We ran B1WC on Cu2CdGeTe4 in I-42m (+2% uniaxial strain along [001]) and found that its theoretical bandgap energy is 0.62 eV.
We ran HSE06+D3 on TiSnPtS$_6$ in R3, rhombohedral (+1% isotropic strain within the (0001) plane) and found that its theoretical bandgap energy is 1.43 eV.
When zinc(II) selenide in P6$_3$mc, hexagonal (uniaxially strained by -0.8% along [11$\bar{2}$0]) is calculated with HSE06 hybrid DFT, the theoretical bandgap energy is 2.49 eV. Measurements on unstrained ZnSe (zincblende, F-43m) find a band gap of 2.7 eV (298 K).
When Ba$_6$Re$_2$N$_6$O in R$\bar{3}$, rhombohedral is calculated with HSE06 hybrid DFT, the theoretical bandgap energy is 0.00 eV.